Simulation summary

Task: estimate the PBEsol (partly with r2SCAN force constants) + T-matrix and Boltzmann transport result for an oxygen substitutional on phosphorus in zincblende gallium monophosphide (charge +1, no free-carrier scattering) (remark: the same calculation in r2SCAN missed its lab check on dopants that give free carriers; the defect's scattering is probably a little low; rough, as an atom is too loosely held to be harmonic).
Answer: threshold defect concentration (lowering the lattice thermal conductivity at 300 K by 10%) 1.3e+18 cm⁻³ and threshold defect concentration (lowering the lattice thermal conductivity at 300 K by 50%) 2.9e+19 cm⁻³

Task: estimate the r2SCAN result for an interstitial iron atom in 4H-carborundum (in its lowest form at each charge) (remark: not checked against measurements).
Answer: relaxation volume (charge 0) 9.7 Å³, slope of the formation energy with tensile biaxial strain in the (001) plane (charge 0) -272 meV/% and slope of the formation energy with tensile strain under uniaxial stress along [100] (charge 0) -109 meV/%

Task: estimate the DD-r2SCAN result for nitrogen on the gallium site in wurtzite gallium mononitride (P63mc) (net spin 0 μB at charge 0 and 1 μB at charge -1, in a metastable form at charge 0) (remark: such values missed their lab check).
Answer: relaxation energy (charge 0, from the geometry of charge -1) 0.96 eV, Huang Rhys factor (charge 0, from the geometry of charge -1) 26, effective phonon energy (charge 0, along the 0/-1 configuration coordinate) 33 meV, relaxation energy (charge -1, from the geometry of charge 0) 0.69 eV, Huang Rhys factor (charge -1, from the geometry of charge 0) 22 and effective phonon energy (charge -1, along the 0/-1 configuration coordinate) 27 meV

Task: estimate the LAK + Boltzmann transport with a constant mean free path result for Zr3Al2 (P42/mnm) (r2SCAN structure) (remark: the same calculation in r2SCAN missed its lab check; so anisotropic that a polycrystal's value can lie far from the mean).
Answer: apparent carrier density from the size of the mean Hall coefficient at 295 K 2.58 ×10²² cm⁻³ and Hall mobility at 295 K per nm of mean free path 1.43 cm²/(V s)

Q: What does HSE06 give for an O atom (bonded to 3 Al at 1.76 to 1.86 Å; 3.2 Å from the defect's centre; 5.2 Å into the amorphous Al2O3 from the interface at the Ga face (0001) of Al0.25Ga0.75N) at an O vacancy (charge +2; 3.9 Å into the amorphous Al2O3 from the interface at the N face (000-1) of Al0.25Ga0.75N) in a stack of (0001) Al0.25Ga0.75N capped with Al2O3 (remark: one small model of the interface; the glass has partly ordered; includes a wider rearrangement of the stack; atoms move off their sites)?
A: The intrinsic-atomic-orbital (IAO) charge of O (ground state) is -0.90 e.

Task: estimate the LDA result for polar orthorhombic (Pca21) Hf0.5Zr0.5O2 with La on 18.8% of the cation sites and compensating vacancies on 4.69% of the O sites (stress-free, one quasi-random Hf13Zr13La6O61 cell, single domain, axis 1 the long one and 3 along the polarization as counted from fluorite) (remark: not checked against measurements).
Answer: elastic constant C44 71 GPa, elastic constant C55 66 GPa and elastic constant C66 83 GPa

Q: What does PBEsol give for cation-anion co-doped m-Hf0.5Zr0.5O2 (P21/c), Y on 6.25% of cation sites, F on 3.12% of anion sites (stress-free, one quasi-random Hf15Zr15Y2O62F2 cell)?
A: The mean static permittivity (at fixed strain) is 19.0, the lowest principal static permittivity (at fixed strain) is 16.0, the middle principal static permittivity (at fixed strain) is 19.6 and the highest principal static permittivity (at fixed strain) is 21.4.

Task: estimate the r2SCAN result for F on O's site in amorphous In-Ga-Zn oxide (In:Ga:Zn = 2:1:2) (at an O site originally bonded to Ga at 1.90 Å, Zn at 2.05 Å, Zn at 2.05 Å, Zn at 2.05 Å, Fermi level at the conduction band minimum, against ½F2 and ½O2) (remark: a learned potential made the glass; not checked against measurements; one site in one model).
Answer: formation energy (charge +1) -1.26 eV

Task: estimate the ωB97M-V//ωB97X-D3(BJ) result for the polar dissociation of an isolated SeH(SH) molecule to SeH⁺ and SH⁻ by electron impact (remark: not checked against measurements).
Answer: thermochemical threshold energy at 0 K 9.83 eV

Q: What does HSE06+rVV10 on r2SCAN+rVV10 geometries give for Li single atom on defective free-standing 1H-WSe2 monolayer with one missing W atom (where it lands from above, in a periodic sheet of 80 atoms)?
A: The highest filled level relative to the vacuum (on the atom's side) is -5.06 eV and the lowest empty level relative to the vacuum (on the atom's side) is -4.32 eV.

Q: What does ωB97M-V//r2SCAN+rVV10 give for the reaction O-H* + Si3H8 → O-SiH2(SiH3)* + SiH4 on a-Si2N2O (NH2: 1.7 nm⁻², OH: 3.4 nm⁻², NH: 3.4 nm⁻²) (1.18 nm² cell) (remark: not checked against measurements; its edge-sharing tetrahedra may be unusually reactive; one patch of a glass that a learned potential made; the slab has a lower form)?
A: The reaction energy (from the separated reactants to the adsorbed products) is -1.37 eV, the reaction energy (from the separated reactants to the separated products) is -1.30 eV and the desorption energy of the gaseous product is 0.07 eV.

Task: estimate the HSE06 on r2SCAN geometries result for an O atom (bonded to 1 In, 1 Ga and 1 Zn; 2.71 Å from the defect) at an O vacancy (charge 0; the missing O was bonded to 1 In, 2 Ga and 1 Zn; nearest metals Zn at 1.5 Å, Ga at 1.7 Å, Ga at 2.3 Å, In at 2.4 Å and Ga at 3.7 Å) in amorphous InGaZnO4 of low density (5.53 g/cm³) (remark: such values missed their lab check; a learned potential made the glass).
Answer: quadrupole coupling C_Q of ¹⁷O 4.42 MHz

Task: estimate the B2GP-PLYP-D3(BJ)//ωB97X-D3(BJ) result for the gas-phase dissociative ionization e⁻ + ZnCl(NEtMe) → Zn(NEtMe)⁺ + Cl + 2 e⁻ (remark: not checked against measurements).
Answer: thermochemical threshold energy at 0 K 11.74 eV

Task: estimate the r2SCAN+rVV10 result for the reaction CHO2* → CHO* + O* at a full inhibitor layer of HCOOH (bound by HCOOH → CHO2* + ½ H2; 7.6 per nm²) on bare Ru(0001) surface (1.57 nm² cell).
Answer: C-O distance at the transition state (a bond that the reaction breaks) 2.04 Å and lower bound on the transition state's imaginary frequency 288 cm-1

Task: estimate the RPBE//rev-vdW-DF2 result for the reaction HCOOH* → CHOH* + O* on Rh(111) precovered with 9.9 CO per nm² (1.01 nm² cell) (remark: not checked against measurements).
Answer: reaction energy (each species adsorbed separately) 1.51 eV

Task: estimate the HSE06 result for a carbon substitutional on molybdenum in molybdenite (moly disulfide) (P63/mmc).
Answer: zero phonon line (electron capture at charge 0) 0.98 eV, relaxation energy (electron capture at charge 0) 0.08 eV, mean phonon energy (electron capture at charge 0) 32 meV, lower bound on the Huang Rhys factor (electron capture at charge 0) 2.6, classical barrier to nonradiative capture (electron capture at charge 0) 2.42 eV and emission peak if radiative (electron capture at charge 0) 0.89 eV